DFT results

MACE-MPA-0 (machine-learned potential) gives hexagonal yttrium oxide sulfide a minimum optical phonon frequency ω$_{min}$ at the Γ point (imaginary modes negative) of 122.9 cm^-1.